{"compound": "InRu", "space_group": "Pm-3m", "system": "hafnium-for-indium substitution (Hf_{In}), 1 in 16", "method": "DFT-PBEsol", "a-axis lattice constant [Å]": 3.183, "mean dopant-site bond length (CN = 8) [Å]": 2.764, "ΔV_atom/V_atom [%]": 0.022}
{"compound": "GaAlAsSb", "space_group": "Cm", "method": "DFT-PBEsol", "a-axis lattice constant [Å]": 13.81, "cell parameter along the b axis [Å]": 4.174, "c-axis length [Å]": 7.233, "ρ [g/cm³]": 4.745, "average nearest-neighbor distance [Å]": 2.507, "lattice angle β of the conventional cell [deg]": 100.1}
{"compound": "MgCd2HgTe4", "space_group": "Cm", "system": "copper-for-cadmium substitution (Cu_{Cd}) (site 2 of 2), 25% Cu", "method": "DFT-PBEsol", "a-axis lattice constant [Å]": 16.79, "cell parameter along the b axis [Å]": 4.504, "c-axis length [Å]": 7.782, "mean dopant-site bond length (CN = 4) [Å]": 2.572, "ΔV_atom/V_atom [%]": -4.458}
{"compound": "TaNbCN", "space_group": "R3m", "method": "DFT-PBEsol", "a-axis lattice constant [Å]": 3.127, "c-axis length [Å]": 15.36}